First-principles data

[DFT-PBEsol] bare AlN(10-10), band of the umbrella of CH3 bonded to N (mixed with the antisymmetric deformation of CH3 bonded to N; the lower in wavenumber of 2 such; one mode per cell) at the reacting site after the step SiMe3(NMe2) → SiMe3* + NMe2*, 0.9 nm² cell (remark: not checked against measurements; the product may have lower forms): out-of-plane IR intensity per cell = 0.5 km/mol
[r2SCAN+rVV10] Pca2₁ Hf₀.₅Zr₀.₅O₂ with 6.25% Sc on cation sites, compensated by vacancies on 1.56% of O sites, (111) film at +1% biaxial strain, one quasi-random Hf15Zr15Sc2O63 cell (remark: not checked against measurements): tr(ε^S)/3 (static, relative) = 23.8, εzz^S (static, z along the film normal) = 22.8, orientationally averaged ε∞ = 4.84, long-axis (a) static dielectric constant, strain-clamped = 20.4, clamped static relative permittivity along b = 25.1, εcc(0) at fixed strain, c being the polar axis = 25.9